Simulation summary

According to r²SCAN+rVV10, WF₅ [C2/c] has a shortest center-to-vertex distance in the W coordination polyhedron of 1.858 angstrom and a largest W–ligand distance in the first coordination shell of 1.980 angstrom. According to DFT (r2SCAN), NaGaVO₄ [I4̄] has a lowest zone-center optical phonon frequency (negative if imaginary) of 131.3 cm-1. At the BLYP+SOC level, L12 TiCo₃ [Pm3̄m] (+1.2% (110) biaxial strain) shows a net spin moment of 0.67 μB per atom. At the DFT (r2SCAN) level, Hf₄PdAg [Cmmm] shows a theoretical energy gap of 0.00 eV. At the PET-MAD-S 1.6 (machine-learned potential) level, Rb₂Ag₂SeTe [P6̄m2] shows an elastic tensor component C44 of 12.79 GPa, a Poisson's ratio (Hill) of 0.262, a polycrystalline longitudinal sound velocity of 3.104 km/s, a speed of sound (shear waves, polycrystal) of 1.762 km/s and a θD^el of 183.4 K. According to r²SCAN+SOC, WMoGe₂Si₂ [Amm2] has a D(E) averaged from about 0.2 eV below to about 0.2 eV above EF of 0.096 states/eV per atom. At the DFT-PBEsol level, W4Mo3 [R-3m] shows an electrical resistivity at 300 K of 5.8 μΩ cm. According to GFN1-xTB (tight binding), Al₄NAs₃ [Amm2] (+1% (010) biaxial strain) (remark: doubtful: it relaxed to a cell whose proportions differ from the given one's by over 8%) has a strain-induced change in total energy of 0.992 meV per atom and an average in-plane stress (σxx + σyy)/2 (tensile > 0) of 0.808 GPa. At the DFT-PBEsol level, MgZn3SeTe2S [Pm] shows a lowest zone-center optical phonon frequency (negative if imaginary) of 36.57 cm-1. At the DFT-PBEsol level, GaAlSTe₂ [Cc] shows a formation energy from the elements of -0.49 eV/atom. According to SCAN, CsRbK2BeAs2 [R3m] has a mean atomic volume of 37.8 Å^3/atom. At the DFT-PBEsol level, In₃AlN₃Sb [R3m] shows a lowest zone-center optical phonon frequency (negative if imaginary) of 22.50 cm-1. At the DFT-PBEsol level, ZnCN₂ [R3̄m] shows a theoretical Eg^dir of 3.278 eV. At the rVV10 level, AsAt3 [R-3] (at 3 GPa) shows a mean atomic volume of 36.2 Å^3/atom. According to DFT (r2SCAN), Co₄Ti₃Mn [Im3̄m] has a lowest zone-center optical phonon frequency (negative if imaginary) of 166.8 cm-1. At the r²SCAN+SOC level, Zn3LaAl8 [P3m1] shows a formation energy from the elements of 0.04 eV/atom. According to vdW-DF, KTlGeCl₆ [F4̄3m] (at the lattice parameters of CsKGeCl₆) has a lowest zone-center optical phonon frequency (negative if imaginary) of 16.46 cm-1. At the DFT (r2SCAN) level, Lu₄C₂SbAs [P6̄m2] shows a mean atomic volume of 19.4 Å^3/atom. When Mg0.4Zn0.6O (alloy, wurtzite, P63mc) is measured, the optical gap is 4.35 eV (film, 298 K, approximate, excitonic absorption edge, barrier layers, optical transmittance). At the WC level, ordered Mg₀.₄Zn₀.₆O [I4̄m2] shows a theoretical Eg^dir of 1.314 eV. At the PET-MAD-S 1.6 (machine-learned potential) level, Mg₃Hg₂ZnTe₆ [P3m1] shows an elastic tensor component C44 of 11.44 GPa, a Poisson's ratio (Hill) of 0.341, a polycrystalline longitudinal sound velocity of 3.218 km/s, a speed of sound (shear waves, polycrystal) of 1.582 km/s and a θD^el of 164.1 K. According to DFT (r2SCAN), Fr₂LiScBr₂Cl₄ [I4/mmm] has a lowest zone-center optical phonon frequency (negative if imaginary) of -52.31 cm-1, a mean electronic dielectric constant ε∞ of 3.128, a n_avg (long-wavelength limit, mean over directions) of 1.769 and a double refraction (ne − no) of 0.020. According to PET-MAD-S 1.6 (machine-learned potential), TaV₂Mo₃ [Cmmm] has a formation energy from the elements of -0.13 eV/atom. At the PET-MAD-S 1.6 (machine-learned potential) level, Cd₂Pb₂S₃Se [Pmm2] shows a mean atomic volume of 31.1 Å^3/atom. At the DFT (r2SCAN) level, MgZrCo₄ [F4̄3m] shows a D(E) averaged from about 0.2 eV below to about 0.2 eV above EF of 1.104 states/eV per atom, a spin polarization P close to the Fermi level of -53.04 % and a maximum spin magnetic moment on a single atom of 1.621 μ_B.